Crystal & Symmetry & Theory & Result \\
\hline
GdFeO3-type MnBiO₃ & - & r2SCAN+U & number of electrons in occupied 2p states per O atom 5.0; mean energy of the filled oxygen 2p states measured from the valence band edge -3.71 eV \\
Sn₃Pd₁₂Ti & #123 & r²SCAN & number of electrons in occupied 5p states per Sn atom 2.4; band center ε_5p − EF of occupied Sn states -4.42 eV \\
Sn₂Ag₈Mg & #71 & r²SCAN & lightness in the CIE L*a*b* color space 91; a* coordinate in CIELAB color space -1; color parameter b* 9; colour coordinate C* (CIELAB) 9 \\
RhFeTi₂ & #225 & r²SCAN & imaginary part of the interband dielectric function at 0.5 eV 41; imaginary part of the interband dielectric function at 0.75 eV 29; imaginary part of the interband dielectric function at 1 eV 25; imaginary part of the interband dielectric function at 1.25 eV 35; imaginary part of the interband dielectric function at 1.5 eV 27; imaginary part of the interband dielectric function at 2 eV 26 \\
Sc6CSe3 & P21/c & r²SCAN & mean atoms-in-molecules (AIM) charge on Sc 1.33 e; mean atoms-in-molecules (AIM) charge on C -2.85 e; mean atoms-in-molecules (AIM) charge on Se -1.71 e \\
Al₂HgTeSe₃ & #1 & r2SCAN+rVV10 & mean atoms-in-molecules (AIM) charge on Hg 0.36 e; mean atoms-in-molecules (AIM) charge on Al 2.17 e; mean atoms-in-molecules (AIM) charge on Te -0.97 e; mean atoms-in-molecules (AIM) charge on Se -1.24 e \\
TcK₃O₃ & #63 & r²SCAN & calculated band gap Eg 1.81 eV \\
InAuBa & #189 & r²SCAN & ρλ figure of merit along the worst transport axis 25.4 ×10⁻¹⁶ Ω m² \\
V₃Ti₂Si₄ & #14 & r²SCAN & real part of the dielectric function at 633 nm 1.5; imaginary part of the dielectric function at 633 nm 18 \\
Ag₂CuSc & #119 & r²SCAN & intensity reflection coefficient at 450 nm 43 %; intensity reflection coefficient at 550 nm 47 %; intensity reflection coefficient at 633 nm 55 %; intensity reflection coefficient at 650 nm 56 % \\
GaV₂C MAX phase & - & r²SCAN & mean interband ε″ (800–2500 nm) 25 \\
AuRhV & #63 & r²SCAN & plasma frequency 4.57 eV; √⟨v_F²⟩ 4.52 ×10⁵ m/s; ρ·λ 11.3 ×10⁻¹⁶ Ω m²; lowest Drude plasma frequency 3.06 eV; ωp,max 5.76 eV; resistivity × MFP along the best axis 6.76 ×10⁻¹⁶ Ω m² \\
Bi₂GaPd₈ & #12 & r²SCAN & imaginary part of the interband dielectric function at 3 eV 11; imaginary part of the interband dielectric function at 5 eV 6.5 \\
ordered Sr₂NBr₀.₅Cl₀.₅ & #10 & r2SCAN+SOC & spin-orbit-induced spin splitting in the valence band 0.00 meV; VB spin-splitting coefficient α 0.00 eV Å; spin splitting ΔCB 0.00 meV; conduction-band spin-splitting coefficient α 0.00 eV Å \\
Ag3Ga2Al & Pmmn & r²SCAN & intensity reflection coefficient at 450 nm 75 %; intensity reflection coefficient at 550 nm 73 %; intensity reflection coefficient at 633 nm 74 %; intensity reflection coefficient at 650 nm 75 % \\
hexagonal WC & #187 & r²SCAN & intensity reflection coefficient at 450 nm 48 %; intensity reflection coefficient at 550 nm 44 %; intensity reflection coefficient at 633 nm 43 %; intensity reflection coefficient at 650 nm 43 % \\
CoBaRbH₆ & #216 & r²SCAN & atomic volume 14.0 Å³ per atom \\
BaFe3As3 & P21/m & r²SCAN & plasma frequency 2.31 eV; √⟨v_F²⟩ 4.21 ×10⁵ m/s; ρ·λ 42.4 ×10⁻¹⁶ Ω m²; lowest Drude plasma frequency 0.97 eV; ωp,max 3.70 eV; resistivity × MFP along the best axis 17.5 ×10⁻¹⁶ Ω m² \\
Hg2SnS2Br2 & P21/c & r2SCAN+rVV10 & average electron effective mass 0.64 m0 \\
C₁₈H₁₂CoN₂S₂ & #14 & r2SCAN+rVV10 & magnetic moment per atom 0.00 μB/atom \\
C₁₂H₁₀Br₂HgN₂ & #2 & r2SCAN+rVV10 & calculated min. direct gap 2.25 eV; calculated energy gap including spin-orbit interaction 2.22 eV \\
Pt₂YBa & #123 & r²SCAN & compression modulus 73 GPa \\
ordered K₂Mg₀.₅Zn₀.₅Sn & #12 & r²SCAN & b-axis hole effective mass 0.61 m0; hole eff. mass (15° from ab-plane normal) 0.90 m0; m* of holes at 15° from the a-axis 2.6 m0 \\
CuFe2H2As2O10 & P-1 & r2SCAN+U & magnetic moment per atom 0.00 μB/atom \\
Ca3MgO4 & Pmmm & r²SCAN & calculated band gap Eg 4.49 eV \\
Bi₂Y₂O₇ & #4 & r²SCAN & b-axis hole effective mass 7.4 m0; m* of holes at 2° from the a-axis 12 m0; hole eff. mass (2° from ab-plane normal) 23 m0 \\
C₁₂H₁₄CaN₄O₈ & #15 & r2SCAN+rVV10 & hole effective mass along a 2.0 m0; b-axis hole effective mass 2.3 m0 \\
SrTe₂O₅ & #14 & r²SCAN & number of electrons in occupied 5s states per Te atom 1.3; mean energy of the filled tellurium 5s states measured from the valence band edge -7.90 eV; number of electrons in occupied 5p states per Te atom 1.9; mean energy of the filled tellurium 5p states measured from the valence band edge -3.75 eV; number of electrons in occupied 2p states per O atom 5.0; mean energy of the filled oxygen 2p states measured from the valence band edge -2.09 eV \\
SbXe₂F₉ & #9 & r2SCAN+rVV10 & number of electrons in occupied 5s states per Sb atom 0.6; mean energy of the filled antimony 5s states measured from the valence band edge -7.06 eV; number of electrons in occupied 5p states per Sb atom 0.8; mean energy of the filled antimony 5p states measured from the valence band edge -3.92 eV; number of electrons in occupied 5p states per Xe atom 4.6; mean energy of the filled xenon 5p states measured from the valence band edge -1.84 eV \\
delta-Ho₂Si₂O₇ & #62 & r²SCAN & distance between the nearest silicon and oxygen atoms 1.61 angstrom; distance between the nearest holmium and oxygen atoms 2.20 angstrom \\
NpRb₂Cl₆ & #225 & HSE06 & calculated band gap Eg 3.59 eV \\
MnSn3 & Cmce & r²SCAN & ρλ figure of merit along the worst transport axis 22.3 ×10⁻¹⁶ Ω m² \\